First-principles data

With PET-OMat-S (machine-learned potential), we obtain for Mn12Si5 (space group R32) an elastic constant C44 of 72.84 GPa, a Poisson's ratio (Hill average) of 0.309, a longitudinal speed of sound in a polycrystal of 6.173 km/s, a transverse speed of sound in a polycrystal of 3.247 km/s and an elastic Debye temperature of 476.8 K.
Calculations on ordered Mg₀.₆Hg₀.₄Se₀.₂Te₀.₈ (space group R3m, No. 160) with SevenNet-0 (machine-learned potential) yield an elastic constant C44 of 10.39 GPa, a Poisson's ratio (Hill average) of 0.357, a longitudinal speed of sound in a polycrystal of 3.149 km/s, a transverse speed of sound in a polycrystal of 1.484 km/s and an elastic Debye temperature of 153.6 K.
With SevenNet-l3i5 (machine-learned potential), we obtain for Sn3CuNi2 (space group R-3c) an elastic constant C44 of 47.08 GPa, a Poisson's ratio (Hill average) of 0.405, a longitudinal speed of sound in a polycrystal of 3.862 km/s, a transverse speed of sound in a polycrystal of 1.544 km/s and an elastic Debye temperature of 199.0 K.
With MACE-MPA-0 (machine-learned potential), we obtain for Sc2CoGa (space group P4/mmm) an elastic constant C44 of 59.35 GPa, a Poisson's ratio (Hill average) of 0.273, a longitudinal speed of sound in a polycrystal of 5.308 km/s, a transverse speed of sound in a polycrystal of 2.968 km/s and an elastic Debye temperature of 382.6 K.
Calculations on Cs4KCuO2Te (space group P4/mmm) (on the lattice of Cs4KCuO2Se) with SevenNet-l3i5 (machine-learned potential) yield an elastic constant C44 of 4.38 GPa, a Poisson's ratio (Hill average) of 0.341, a longitudinal speed of sound in a polycrystal of 2.670 km/s, a transverse speed of sound in a polycrystal of 1.312 km/s and an elastic Debye temperature of 133.3 K.
Calculations on Ca₂O₄Si (space group I4/mmm, No. 139) (at p = 16 GPa) with PET-MAD-S 1.6 (machine-learned potential) yield an elastic constant C44 of 109.2 GPa, a Poisson's ratio (Hill average) of 0.264, a longitudinal speed of sound in a polycrystal of 9.983 km/s, a transverse speed of sound in a polycrystal of 5.656 km/s and an elastic Debye temperature of 876.1 K.
With SevenNet-0 (machine-learned potential), we obtain for InPt₂Y₂ (space group P4/mbm, No. 127) an elastic constant C44 of 30.46 GPa, a Poisson's ratio (Hill average) of 0.383, a longitudinal speed of sound in a polycrystal of 3.611 km/s, a transverse speed of sound in a polycrystal of 1.570 km/s and an elastic Debye temperature of 187.1 K.
With r2SCAN, we obtain for ordered Hf₀.₂₅Zr₀.₇₅Sb₀.₅As₀.₅ (space group P3m1, No. 156) an elastic constant C44 of 107.9 GPa, a Poisson's ratio (Hill average) of 0.262, a longitudinal speed of sound in a polycrystal of 5.048 km/s, a transverse speed of sound in a polycrystal of 2.866 km/s and an elastic Debye temperature of 337.4 K.
Calculations on Pd₃Si₄Y₂Zn (space group P4̄m2, No. 115) with MACE-MPA-0 (machine-learned potential) yield an elastic constant C44 of 55.07 GPa, a Poisson's ratio (Hill average) of 0.343, a longitudinal speed of sound in a polycrystal of 5.229 km/s, a transverse speed of sound in a polycrystal of 2.555 km/s and an elastic Debye temperature of 329.8 K.
Calculations on CrH₆La (space group R3̄m, No. 166) with MACE-MPA-0 (machine-learned potential) (remark: not the ground state) yield an elastic constant C44 of 15.95 GPa, a Poisson's ratio (Hill average) of 0.289, a longitudinal speed of sound in a polycrystal of 4.551 km/s, a transverse speed of sound in a polycrystal of 2.478 km/s and an elastic Debye temperature of 391.1 K.
Calculations on AlBiInP (space group P3m1, No. 156) with PET-OMat-S (machine-learned potential) yield an elastic constant C44 of 14.46 GPa, a Poisson's ratio (Hill average) of 0.356, a longitudinal speed of sound in a polycrystal of 3.270 km/s, a transverse speed of sound in a polycrystal of 1.545 km/s and an elastic Debye temperature of 168.5 K.
Calculations on Ag₇Cu (space group I4/mmm, No. 139) with HSE06 yield an elastic constant C44 of 47.34 GPa, a Poisson's ratio (Hill average) of 0.338, a longitudinal speed of sound in a polycrystal of 3.681 km/s, a transverse speed of sound in a polycrystal of 1.822 km/s and an elastic Debye temperature of 236.5 K.
With MACE-MPA-0 (machine-learned potential), we obtain for B₂Ir₃Pu (space group P6/mmm, No. 191) an elastic constant C44 of 150.4 GPa, a Poisson's ratio (Hill average) of 0.286, a longitudinal speed of sound in a polycrystal of 5.183 km/s, a transverse speed of sound in a polycrystal of 2.836 km/s and an elastic Debye temperature of 394.5 K.
With EAM (force field), we obtain for Ag₅Cu₄ (space group I4/mmm, No. 139) an elastic constant C44 of 53.87 GPa, a Poisson's ratio (Hill average) of 0.364, a longitudinal speed of sound in a polycrystal of 4.138 km/s, a transverse speed of sound in a polycrystal of 1.911 km/s and an elastic Debye temperature of 258.9 K.
Calculations on SrFe2O6 (space group P63/mcm) (on the lattice of SrRu2O6) with PBEsol yield an elastic constant C44 of 28.63 GPa, a largest spin moment on one atom of 2.345 μB, a Poisson's ratio (Hill average) of 0.253, a longitudinal speed of sound in a polycrystal of 5.356 km/s, a transverse speed of sound in a polycrystal of 3.078 km/s and an elastic Debye temperature of 427.0 K.
With PET-MAD-S 1.6 (machine-learned potential), we obtain for C₂SiZr (space group P4̄m2, No. 115) an elastic constant C44 of 53.78 GPa, a Poisson's ratio (Hill average) of 0.344, a longitudinal speed of sound in a polycrystal of 7.432 km/s, a transverse speed of sound in a polycrystal of 3.620 km/s and an elastic Debye temperature of 512.5 K.
Calculations on VZn₇ (space group Fm3̄m, No. 225) with SevenNet-0 (machine-learned potential) yield an elastic constant C44 of 18.29 GPa, a highest zone-centre vibration of the computed cell of 206.8 cm⁻¹, a Poisson's ratio (Hill average) of 0.406, a longitudinal speed of sound in a polycrystal of 4.209 km/s, a transverse speed of sound in a polycrystal of 1.671 km/s and an elastic Debye temperature of 231.1 K.
With PBEsol, we obtain for BaCaPb (space group P4/nmm, No. 129) an elastic constant C44 of 12.47 GPa, a Poisson's ratio (Hill average) of 0.260, a longitudinal speed of sound in a polycrystal of 2.913 km/s, a transverse speed of sound in a polycrystal of 1.660 km/s and an elastic Debye temperature of 163.0 K.
Calculations on MoV₈ (space group I4/mmm, No. 139) with MACE-MPA-0 (machine-learned potential) yield an elastic constant C44 of 13.68 GPa, a Poisson's ratio (Hill average) of 0.426, a longitudinal speed of sound in a polycrystal of 5.792 km/s, a transverse speed of sound in a polycrystal of 2.075 km/s and an elastic Debye temperature of 294.1 K.
Calculations on AsSeU (space group I4/mmm, No. 139) with SevenNet-l3i5 (machine-learned potential) yield an elastic constant C44 of 43.58 GPa, a Poisson's ratio (Hill average) of 0.276, a longitudinal speed of sound in a polycrystal of 3.821 km/s, a transverse speed of sound in a polycrystal of 2.126 km/s and an elastic Debye temperature of 251.7 K.
Calculations on CrF₆Na₃ (space group P3̄1c, No. 163) with PBEsol yield an elastic constant C44 of 17.53 GPa, a largest spin moment on one atom of 2.342 μB, a Poisson's ratio (Hill average) of 0.303, a longitudinal speed of sound in a polycrystal of 4.695 km/s, a transverse speed of sound in a polycrystal of 2.497 km/s and an elastic Debye temperature of 347.9 K.
Calculations on O₁₂PbSnW₂Zn₂ (space group P3̄, No. 147) with PET-MAD-S 1.6 (machine-learned potential) yield an elastic constant C44 of 61.57 GPa, a Poisson's ratio (Hill average) of 0.347, a longitudinal speed of sound in a polycrystal of 5.779 km/s, a transverse speed of sound in a polycrystal of 2.800 km/s and an elastic Debye temperature of 415.4 K.
With EAM (force field), we obtain for CoAu5 (space group P4/mmm) an elastic constant C44 of 49.24 GPa, a Poisson's ratio (Hill average) of 0.408, a longitudinal speed of sound in a polycrystal of 3.463 km/s, a transverse speed of sound in a polycrystal of 1.367 km/s and an elastic Debye temperature of 183.0 K.
With PET-OMat-S (machine-learned potential), we obtain for NbW2Mo4 (space group I4mm) an elastic constant C44 of 94.73 GPa, a Poisson's ratio (Hill average) of 0.308, a longitudinal speed of sound in a polycrystal of 5.672 km/s, a transverse speed of sound in a polycrystal of 2.990 km/s and an elastic Debye temperature of 393.1 K.